{"formula": "NbSiC2", "sg": "Pmc21, no. 26", "xc": "MS1", "density of states within about 0.2 eV of the Fermi level [states/eV per atom]": 0.383}
{"formula": "Cu3NiPd", "sg": "C2/c, no. 15", "xc": "PBEsol", "volume [Å³/atom]": 12}
{"formula": "Ru2CoAgAl6", "sg": "Amm2", "case": "at 20 GPa", "xc": "PBEsol", "volume [Å³/atom]": 12}
{"formula": "Cu3YLa2O6", "sg": "C2/m, no. 12", "case": "under biaxial strain of -1.5% in the (001) plane", "xc": "r²SCAN", "remark": "doubtful", "mean electron effective mass [m_e]": 0.70}